DFT results

[DFT-HSE06] As₄In₂MgSn (space group No. 121), at 1 GPa (remark: without LO-TO splitting): highest phonon wavenumber at q = 0 (without LO–TO splitting) = 297 cm^-1
[r²SCAN0] CaSe₂Sn (space group No. 166), constrained to the SrSnSe₂ lattice: calculated Eg = 2.33 eV
[AM05] Pb3SrNb2O9 (space group P-3m1): enthalpy of formation = -2.07 eV/atom
[DFT-PBEsol] CdMg₂Se₄Zn (space group No. 38): enthalpy of formation = -0.90 eV/atom
[DFT-HSE06] Se₄Sr (space group No. 15): enthalpy of formation = -0.75 eV/atom
[DFT-r2SCAN] HgMg3Te4 (space group Amm2), -1% uniaxial strain along [001]: longest Hg–X distance (X = first-shell neighbor) = 2.852 Å, mean ε_trans = 0.398 %
[DFT-r2SCAN] KGeNO (space group Pmmn): atomic volume = 12.4 A^3/atom
[DFT-r2SCAN] alpha-KHF2 (space group I4/mcm): calculated Eg = 8.00 eV
[DFT-r2SCAN] O₂Pt₃S₂Te₂ (space group No. 8): atomic volume = 18.0 A^3/atom
[DFT-r2SCAN] V2S3 (space group R-3c) (remark: without LO-TO splitting): highest phonon wavenumber at q = 0 (without LO–TO splitting) = 428 cm^-1
[r²SCAN+SOC] MgPtTiZn (space group No. 216): enthalpy of formation = -0.63 eV/atom
[DFT-PBEsol] Ge₂Pb₃Sn (space group No. 44): enthalpy of formation = 0.26 eV/atom
[GAM] Br₅In₃Na₂ (space group No. 12): enthalpy of formation = -1.10 eV/atom
[DFT (LDA)] BaI₄Sr (space group No. 166) (remark: doubtful: it includes the strain energy of another functional's geometry): enthalpy of formation = -2.07 eV/atom
[DD-r²SCANH] ScInAl2N4 (space group P-4m2), at 15 GPa: calculated Eg = 3.95 eV
[DFT-HSE06] AlTi₂Zr₃ (space group No. 123): B0 = 104 GPa